[r2SCAN+rVV10] ThHfBr8 (C2): ΔE vs. competing phases = 73 meV atom⁻¹, cohesive energy per atom = 4.19 eV atom⁻¹
[r2SCAN+rVV10] CsNaMn2As2 (P4mm): ΔE vs. competing phases = 31 meV atom⁻¹
[r2SCAN meta-GGA] MnFe2CoB4 (Pm): ΔE vs. competing phases = 33 meV atom⁻¹, total DOS at the Fermi energy = 0.42 per eV per atom
[r2SCAN meta-GGA] Li7Mn5As6 (C222): ΔE vs. competing phases = 30 meV atom⁻¹, total DOS at the Fermi energy = 0.21 per eV per atom
[r2SCAN+rVV10] SiCCl2F6 (P21): ΔE vs. competing phases = 25 meV atom⁻¹, cohesive energy per atom = 4.31 eV atom⁻¹
[r2SCAN meta-GGA] UCo2P2 (I4/mmm): ΔE vs. competing phases = 29 meV atom⁻¹, total DOS at the Fermi energy = 0.45 per eV per atom
[r2SCAN meta-GGA] Tl2Ba4Cu2O9 (Pmmm): ΔE vs. competing phases = 12 meV atom⁻¹
[r2SCAN+rVV10] LiScSi (F-43m): ΔE vs. competing phases = 176 meV atom⁻¹
[DFT (PBE)] MgFe2F6 (C2/m): ΔE vs. competing phases = 36 meV atom⁻¹
[r2SCAN meta-GGA] Mn5Fe2S8 (P-42m): ΔE vs. competing phases = 35 meV atom⁻¹
[r2SCAN meta-GGA] BaCdGe (P-6m2): ΔE vs. competing phases = 24 meV atom⁻¹
[r2SCAN+rVV10] ThSbAs (P4/nmm): ΔE vs. competing phases = -24 meV atom⁻¹, total DOS at the Fermi energy = 0.26 per eV per atom
[r2SCAN meta-GGA] Na2MgGeS4 (I-4): ΔE vs. competing phases = 19 meV atom⁻¹
[r2SCAN+rVV10] Ba3Zr3O6N2 (C2/m): ΔE vs. competing phases = 29 meV atom⁻¹
[r2SCAN meta-GGA] KLi(N3)2 (C2/c): ΔE vs. competing phases = 38 meV atom⁻¹
[r2SCAN meta-GGA] Pd6As2Se11 (P1): ΔE vs. competing phases = 40 meV atom⁻¹